Simulation summary

[HSE06 (partly with r2SCAN force constants) + T-matrix and Boltzmann transport] α-Ga2O3 [R-3c, no. 167], B(Ga) defect, charge +4, B relaxed off the site, no free-carrier scattering, averaged over directions (remark: the same calculation in r2SCAN missed its lab check on dopants that give free carriers; the defect's scattering is probably a little low; rough, as an atom is too loosely held to be harmonic): lattice contribution to the thermal conductivity at 300 K with 1 × 10¹⁷ defects per cm³ = 14.7 W/mK, κ_L at 300 K with 1 × 10¹⁸ defects/cm³ = 14.5 W/mK, lattice thermal conductivity at 300 K for a defect concentration of 1 × 10¹⁹ cm⁻³ = 13.2 W/mK, 300 K lattice thermal conductivity at a defect density of 1E20 cm-3 = 8.47 W/mK, phonon thermal conductivity at 300 K and a defect density of 1 × 10²¹ cm⁻³ = 3.22 W/mK